Within ωB97M-V//r2SCAN+rVV10 with a CCSD(T) cluster correction, the etch step (*O)2SiF2 + Cl2(g) → (*O)SiClF2 + *OCl (Cl2 breaking the Si-O back bond; once the site has reacted with 1 HF) on a-SiO2 with an areal fluorine density of 4.1×10¹⁴ cm⁻² (at a site where one Si atom starts bonded to F at 1.56, F at 1.57, O at 1.60, O at 1.60 Å, 1.45 nm² cell) (remark: r2SCAN+rVV10 missed its lab check on barriers; a lower path may exist; one patch of a glass that a learned potential made; one site of one small amorphous model; the surface is metastable, as it has a lower form) is found to have an activation energy from the adsorbed state of 3.78 eV, a transition-state energy relative to the separated reactants of 3.49 eV, a barrier height for the reverse reaction of 2.13 eV and an overall activation barrier (maximum energy increase from any state to a subsequent one) of 3.78 eV. Within r2SCAN on r2SCAN+rVV10 geometries, the reaction Mg-O + NH3 → Mg-NH2 + H-O of one molecule with one Mg-O bond in a-CaMgSi2O6 (at one 1.99 Å bond picked as typical, with the attacked Mg bonded to 5 O, and the leaving O to 1 Si, 1 Mg and 1 Ca at angles of 101° and 114° to the bond) (remark: barely checked against measurements; a learned potential made the glass; other bonds change too; probably about 0.2 eV too low, to judge by coupled cluster on molecules; the search is unsure in glasses with a metal; includes the molecule's move from another atom, where it may react more easily; the product is barely a minimum) is found to have a reaction barrier measured from the molecule's most stable state beside the bond of 1.99 eV. The reaction H2O → OH* + H* (dissociative adsorption) on monolayer h-BN (1.35 nm² cell) was studied in RPBE//r2SCAN+rVV10 (remark: r2SCAN+rVV10 missed its lab check on barriers), where its activation energy from the adsorbed state equals 1.69 eV, its transition-state energy relative to the separated reactants equals 1.72 eV, its reverse activation barrier E_a,r equals 0.30 eV and its overall E_a (max. rise from any state to a later state) equals 1.72 eV. The reaction PH3(g) + Cl* → PH2* + HCl(g) (exchange with a surface group; the molecule's H atom bonds to the surface group's Cl atom, and the rest of the molecule stays on the surface) at a surface Ga atom on otherwise bare GaAs(111)A-(2 × 2) surface (a neighbouring As bears H, 1.66 nm² cell) was studied in rev-vdW-DF2//r2SCAN+rVV10 (remark: not checked against measurements; the saddle may be that of another motion), where its activation energy from the adsorbed state equals 1.49 eV, its transition-state energy relative to the separated reactants equals 0.90 eV, its activation energy of the reverse reaction starting from the adsorbed products equals 0.12 eV and its overall reaction barrier, maximum energy rise from any state to a subsequent state, including product desorption equals 1.71 eV. The etch step F2(g) → F (on the site's neighbour Si) + F (on the site's own Si), with the surface's Si-Si parted (the first reaction of F2 near the Si-Si back bond of (*Si)(*SiF)2SiF) on Si(110), with one F on each top Si atom (1.25 nm² cell) was studied in rev-vdW-DF2//r2SCAN+rVV10 (remark: r2SCAN+rVV10 missed its lab check on barriers; another bond may react more easily), where its activation energy from the adsorbed state equals 0.08 eV, its transition-state energy relative to the separated reactants equals -0.02 eV, its backward barrier equals 6.46 eV and its overall reaction barrier, taken as the greatest climb from any state to one after it equals 0.08 eV. Within HSE06-D3(BJ)//r2SCAN+rVV10 with a ωB97M-V cluster correction, the reaction N-H* + InCl3 → N-InCl2* + HCl (first ligand exchange) on β-Si3N4(0001) with 6.0 NH2 and 6.0 NH per nm² (1.50 nm² cell) (remark: r2SCAN+rVV10 missed its lab check on barriers) is found to have an activation energy from the adsorbed state of 0.94 eV, a transition-state energy relative to the separated reactants of -1.18 eV, a reverse barrier, transition-state energy minus that of an intermediate of 0.33 eV and an effective barrier with desorption included (largest climb from any state to a later one along the reaction path) of 1.83 eV. The etch step (*Ge)2(*GeH)Ge(OH) + HF(g) + HF(g) → (*Ge)2GeF(OH) + *GeH2 + HF(g) (HF breaking the Ge-Ge dimer bond, with a second HF as the proton's relay) on (OH + H)/Ge(100)-(2×1) (one pair on each dimer, every OH on the same side of the row) (at the Ge that starts bonded to O at 1.80, Ge at 2.44, Ge at 2.45 and Ge at 2.51 Å, whose 2.51 Å bond breaks, 1.28 nm² cell) was studied in HSE06-D3(BJ)//r2SCAN+rVV10 (remark: r2SCAN+rVV10 missed its lab check on barriers; the relay never takes the proton), where its activation energy from the adsorbed state equals 1.84 eV, its transition-state energy relative to the separated reactants equals 0.29 eV and its activation barrier in the backward direction from an intermediate equals 1.51 eV. The reaction O-H* + Ga2Cl6 → O-Ga2Cl5* + HCl (first ligand exchange) on hydroxylated α-Al2O3 substrate, (0001) face, bridging OH site density 15.3 nm⁻² (1.37 nm² cell) was studied in r2SCAN+rVV10 (remark: this method missed its lab check on barriers; a barrierless path may exist; a higher saddle may lie on the way), where its activation energy from the adsorbed state equals 1.20 eV and its transition-state energy relative to the separated reactants equals -1.27 eV. Within rev-vdW-DF2//r2SCAN+rVV10, the etch step (*Si)Ge(OH)3 + H2O(g) + H2O(g) → *SiH + Ge(OH)4(g) + H2O(g) (H2O breaking the last Ge-Si back bond, with a second H2O as the proton's relay; once the site has reacted with 2 H2O) on Si0.5Ge0.5(100)-2×1 with one H saturating the dangling bond of each dimer atom (at the Ge that starts bonded to O at 1.78, O at 1.79, O at 1.80 and Si at 2.39 Å, whose 2.39 Å bond breaks, 1.22 nm² cell) (remark: r2SCAN+rVV10 missed its lab check on barriers; a lower path may exist; one random arrangement of the alloy) is found to have an activation energy from the adsorbed state of 1.94 eV, a transition-state energy relative to the separated reactants of 0.88 eV and an effective barrier (largest energy rise from an earlier to a later state along the pathway, including desorption) of 1.94 eV. The reaction AsH3(g) → AsH2* + H* (dissociative adsorption; AsH2 goes to the Ga atom and H to the N atom) at two bonded surface atoms (bare Ga and bare N) on bare (11-20) face of GaN (1.14 nm² cell) was studied in rev-vdW-DF2//r2SCAN+rVV10 (remark: r2SCAN+rVV10 missed its lab check on barriers; a higher saddle may lie on the way), where its activation energy from the adsorbed state equals 1.07 eV, its transition-state energy relative to the separated reactants equals 0.35 eV and its reverse activation barrier E_a,r equals 1.95 eV. The ligand transfer O* + POCl3 → O-POCl2* + Cl*, which hands Cl to a top Zn atom (originally bonded to 3 O) on clean (10-10)-oriented slab of wurtzite ZnO (1.34 nm² cell) was studied in rev-vdW-DF2//r2SCAN+rVV10 (remark: not checked against measurements), where its activation energy from the adsorbed state equals 0.20 eV, its transition-state energy relative to the separated reactants equals -0.67 eV and its barrier height for the reverse reaction equals 2.35 eV. Within rev-vdW-DF2//r2SCAN+rVV10, the etch step *GeBr2 + HBr(g) → *GeBr2-Br + H (on 1 O) (HBr splitting its H-Br bond; once the site has reacted with 2 HBr) on bare rutile GeO2(110) slab (1.07 nm² cell) (remark: not checked against measurements; sensitive to the slab's thickness) is found to have an activation energy from the adsorbed state of 0.94 eV, a transition-state energy relative to the separated reactants of 0.45 eV and an overall reaction barrier, taken as the greatest climb from any state to one after it of 0.94 eV. The reaction O-H* + O-Ti(OiPr)3* → (O)2Ti(OiPr)2* + iPrOH (later ligand exchange; following O-H* + Ti(OiPr)4 → O-Ti(OiPr)3* + iPrOH; the grafted Ti is bonded to two O of the surface) on monoclinic HfO2(-111) with hydroxyl coverages of 2.3 OH/nm² (terminal) and 2.3 OH/nm² (bridging) (1.31 nm² cell) was studied in rev-vdW-DF2//r2SCAN+rVV10 (remark: r2SCAN+rVV10 missed its lab check on barriers; a higher saddle may lie on the way; a lower path may exist), where its ΔE‡ equals 1.43 eV, its activation energy of the reverse reaction starting from the adsorbed products equals 0.01 eV and its overall reaction barrier, maximum energy rise from any state to a subsequent state, including product desorption equals 2.69 eV. The reaction GaCl3(g) → GaCl2* + Cl* (dissociative adsorption; GaCl2 goes to the P atom and Cl to the In atom) at two bonded surface atoms (bare In and bare P) on clean (111)A surface of InP with 2×2 reconstruction (1.80 nm² cell) was studied in ωB97M-V//r2SCAN+rVV10 (remark: r2SCAN+rVV10 missed its lab check on barriers), where its activation energy from the adsorbed state equals 0.20 eV and its transition-state energy relative to the separated reactants equals -2.00 eV. Within RPBE//r2SCAN+rVV10, the ligand transfer F* + SiCl4 → Cl* + SiFCl3, which hands Cl to a top Zr atom (originally bonded to 5 F and 3 O; already with 1 Cl in place of as many F) on fluorinated m-ZrO2(-111), F areal density 18.0 × 10¹⁴ cm⁻² (1.33 nm² cell) (remark: r2SCAN+rVV10 missed its lab check on barriers; a higher saddle may lie on the way; the starting surface has a lower form; the surface is metastable, as it has a lower form) is found to have an activation energy from the adsorbed state of 2.18 eV, a transition-state energy relative to the separated reactants of 2.52 eV and an E_a,rev (from the adsorbed products) of 0.78 eV. Within r2SCAN+rVV10, the reaction O-H* + InMe2(OiPr) → O-InMe(OiPr)* + CH4 (first ligand exchange) on hydroxylated bixbyite In2O3(111), with 3.4 bridging OH per nm² (1.78 nm² cell) (remark: this method missed its lab check on barriers) is found to have an activation energy from the adsorbed state of 1.54 eV, a transition-state energy relative to the separated reactants of -1.25 eV and an activation energy of the reverse reaction starting from the adsorbed products of 1.38 eV. The etch step (*C)3CH + CH3(g) → (*C)3C• + CH4(g) (CH3• taking H) on H-covered diamond(111) at 1 monolayer (H : top C = 1:1) (0.88 nm² cell) was studied in HSE06-D3(BJ)//r2SCAN+rVV10 with a CCSD(T) cluster correction (remark: this method missed its lab check on barriers; semilocal DFT tends to lower or remove radicals' barriers), where its activation energy from the adsorbed state equals 0.57 eV, its transition-state energy relative to the separated reactants equals 0.47 eV and its reverse barrier height measured from the adsorbed product state equals 0.78 eV. The reaction AlMe2(OiPr) → AlMe(OiPr)* + Me* (dissociative adsorption) on bare amorphous InGaZnO4 (1.16 nm² cell) was studied in RPBE//r2SCAN+rVV10 (remark: r2SCAN+rVV10 missed its lab check on barriers; a lower path may exist; one patch of a glass that a learned potential made), where its activation energy from the adsorbed state equals 0.93 eV, its transition-state energy relative to the separated reactants equals -0.74 eV and its reverse activation barrier E_a,r equals 0.19 eV. The etch step *TiF + HF(g) → *TiF-F + H (on 1 O) (HF splitting its H-F bond; once the site has reacted with 1 HF) on adsorbate-free rutile-type TiO2(110) (1.15 nm² cell) was studied in RPBE//r2SCAN+rVV10 (remark: not checked against measurements; a higher saddle may lie on the way; sensitive to the slab's thickness), where its activation energy from the adsorbed state equals 0.51 eV, its transition-state energy relative to the separated reactants equals 0.29 eV and its barrier height for the reverse reaction equals 0.34 eV. Within r2SCAN on r2SCAN+rVV10 geometries, the reaction Si-O + HF → Si-F + H-O of one molecule with one Si-O bond in amorphous Y2Si2O7 (mean over 2 typical bonds) (remark: barely checked against measurements; a learned potential made the glass; probably about 0.2 eV too low, to judge by coupled cluster on molecules; the search is unsure in glasses with a metal; many such bonds gave no path; at some sites a higher saddle may lie on the way; at some sites it includes the molecule's move from another atom, where it may react more easily; at some sites the H passes by way of another atom) is found to have a reaction barrier measured from the molecule's most stable state beside the bond of 1.31 eV. Within RPBE//r2SCAN+rVV10, the etch step NF3(g) → F (on 1 Ga) + NF2 (on 1 Sb) (NF3 breaking its N-F bond) on uncovered GaSb (110) crystal face (1.58 nm² cell) (remark: not checked against measurements) is found to have an activation energy from the adsorbed state of 0.20 eV, a transition-state energy relative to the separated reactants of 0.34 eV, a backward barrier of 1.93 eV and an overall reaction barrier, taken as the greatest climb from any state to one after it of 0.34 eV. The reaction Zn(C2H5)2(g) + H* → ZnC2H5* + C2H6(g) (exchange with a surface group; the molecule's C atom bonds to the surface group's H atom, and the rest of the molecule stays on the surface) at a surface N adatom on H-terminated InN(0001)-(2×2) with N adatoms (1.30 nm² cell) was studied in rev-vdW-DF2//r2SCAN+rVV10 (remark: not checked against measurements; a barrierless path may exist; a higher saddle may lie on the way), where its ΔE‡ (from an intermediate) equals 1.59 eV, its transition-state energy relative to the separated reactants equals 0.26 eV and its reverse barrier height with respect to an intermediate equals 1.93 eV. The etch step SOCl2(g) → 2 Cl (each on 1 W) + SO (on 1 O) (SOCl2 breaking its S-Cl bond) on clean m-WO3(001) (1.08 nm² cell) was studied in RPBE//r2SCAN+rVV10 (remark: not checked against measurements), where its activation energy from the adsorbed state equals 0.87 eV, its transition-state energy relative to the separated reactants equals 1.29 eV, its barrier height for the reverse reaction equals 0.15 eV and its overall activation barrier (maximum energy increase from any state to a subsequent one) equals 1.29 eV. Within rev-vdW-DF2//r2SCAN+rVV10, the etch step *NH + HF(g) → F (on 1 Mo) + *NH-H (HF splitting its H-F bond; once the site has reacted with 1 HF) on bare β-Mo2N(001) (1.44 nm² cell) (remark: not checked against measurements; a higher saddle may lie on the way; its electronic state is in doubt; r2SCAN+rVV10's magnetism here may be an artefact; the saddle covers only a later part of the step; the surface is metastable, as it has a lower form) is found to have an activation energy from the adsorbed state of 0.81 eV and a transition-state energy relative to the separated reactants of 0.02 eV.